DFT results

At the r2SCAN + T-matrix and Boltzmann transport level, a Pt atom occupying a C lattice site (Pt(C)) in 4H-SiC [P63mc, #186] (4H polytype, quasi-cubic (k) C site, neutral, 1e20 defects/cm³, 300 K, relaxation-time approximation) (remark: this method missed its lab check) shows an upper cutoff frequency for 50% of the cumulative phonon thermal conductivity of 5.3 THz and a MFP below which phonons contribute 50% of the lattice thermal conductivity of 93 nm.